Computed values

Crystal & Space group & System & Theory & Remark & Result \\
\hline
TiAuAl & P-6m2 & (11-20) surface, 10.9 Å film & LDA & - & density of electronic states g(E) within roughly 0.2 eV on either side of the Fermi level 1.123 states/eV per atom \\
Ti3InN & Pm-3m & Y substituting for In, 1 in 8 & r2SCAN+D3(BJ)-ATM & - & substitution energy E$_{sub}$ 2.09 eV \\
BaIr & R-3m & (11-20) facet, 6.5 Å film & LDA & doubtful & electron work function 1.82 eV \\
Cu$_2$InAlTe$_4$ & I-42m & (100) facet, 12.2 Å film & HSE06 & - & surface energy σ 0.51 J/m2 \\